First-principles data

We ran DFT (PBEsol) on In2AlAs3 [Cc] ((010) plane strained biaxially by -2%) and found that its a-axis length is 7.132 Å, its unit-cell parameter b is 12.81 Å, its unit cell dimension c is 7.132 Å, its density ρ is 5.203 g/cm3, its mean nearest-neighbor separation is 2.492 Å and its shortest As–neighbor distance in the first coordination shell is 2.432 Å.
When FeCoPt2 [Cmmm] is calculated with DFT (PBEsol), the a-axis length is 5.354 Å, the unit-cell parameter b is 29.49 Å, the unit cell dimension c is 2.677 Å, the density ρ is 15.87 g/cm3, the mean nearest-neighbor separation is 2.633 Å and the shortest interatomic distance involving Pt is 2.620 Å.